## (101)-oriented alpha-cristobalite SiO₂ with 4.9 Q3 Si-OH surface sites per nm², those unreacted O-H bonds that were held in place (4 per cell) around the step O-H* + SiMe3(NMe2) → O-SiMe3* + HNMe2, in-plane cell area of 1.6 nm²
finite-field PBEsol results
remark: not checked against measurements; the product may have lower forms; each bond is taken as a local mode
total IR intensity of their stretching modes after the reaction step (electric field normal to the surface): 24 km/mol